DFT results

With PBEsol, we obtain for the band of the Si-H stretch of SiH bonded to three Si (one mode per cell) at the reacting site before the step Si-H* + Hf(NEtMe)4 → Si-NEtMe* + HfH(NEtMe)3 on Si(100)-(2×1) with the dangling bond of each dimer atom saturated by H (1.2 nm² cell) a harmonic frequency of 2095 cm^-1.